Simulation summary

transition-state theory on HSE06-D3(BJ)//r2SCAN+rVV10 run on model SiOCH: methylated a-SiO2, 2.8 Si-CH3 nm⁻², 1.4 OH nm⁻², reaction O-H* + MoOF4 → O-MoOF3* + HF, surface cell area 1.45 nm², p = 10 Pa (remark: r2SCAN+rVV10 missed its lab check on sticking probabilities; one patch of a glass that a learned potential made; the slab may have a lower form) finished: lg(r_net / s⁻¹) per site, competing pathways excluded, T = 150 °C = 0.2, lg(r_net / s⁻¹) per site, competing pathways excluded, T = 250 °C = 0.0, lg(r_net / s⁻¹) per site, competing pathways excluded, T = 350 °C = -0.1, lg(r_net / s⁻¹) per site, competing pathways excluded, T = 450 °C = -0.1